Computed values

Compound  Symmetry  System  Functional  Vibrational energy ħω of B in the fixed host (lowest of three modes) [meV]  Vibrational energy ħω of B in the fixed host (middle of three modes) [meV]  Vibrational energy ħω of B in the fixed host (highest of three modes) [meV]
tantalum disilicide  P6$_{2}$22  B at a vacancy trap on the Ta sublattice, B next to 4 Si  DFT (r2SCAN)  66  79  86